DFT results

r2SCAN meta-GGA gives Ni5ZnGe3 [P63/mcm] a modulus of elasticity in shear of 35 GPa and a Young's modulus of elasticity of 97 GPa.
r2SCAN meta-GGA gives Ga<sub>2</sub>RuNi [Fm-3m, #225] a ΔH<sub>f</sub> of -0.35 eV per atom.
r2SCAN meta-GGA predicts that BaRhSi [P213] has a density of 6.09 g/cc, an atomization energy per atom of 4.79 eV per atom and a N(E<sub>F</sub>) of 0.78 per eV per atom.
a learned potential (on structures that it relaxed and DFT didn't) predicts that NaScSiO4 [Pnma] (ion: Cu, by: interstitial, directions: 1) has a ML-potential diffusion barrier for interstitial copper along the most favourable path of 1.49 eV.
r2SCAN meta-GGA gives VZr<sub>2</sub>CrN<sub>4</sub> [Imma, #74] a modulus of elasticity in shear of 160 GPa and a Young's modulus of elasticity of 392 GPa.
r2SCAN meta-GGA predicts that stannite copper zinc silicon selenide has a density of 5.27 g/cc, an energy relative to competing phases of 6 meV/atom and an atomization energy per atom of 3.49 eV per atom. Measurements on Cu2ZnSiSe4 (orthorhombic wurtz-stannite, Pmn21) find a density of 5.25 g/cm³ (calculated from X-ray cell).
r2SCAN meta-GGA gives Ta<sub>5</sub>Ge<sub>2</sub>Si [I4/mcm, #140] a modulus of elasticity in shear of 111 GPa and a Young's modulus of elasticity of 284 GPa.
r2SCAN+rVV10 gives Ac<sub>7</sub>RaSb<sub>5</sub>Te<sub>2</sub>Se [P4/mmm, #123] a density of 7.46 g/cc, an atomization energy per atom of 4.81 eV per atom and a N(E<sub>F</sub>) of 0.267 per eV per atom.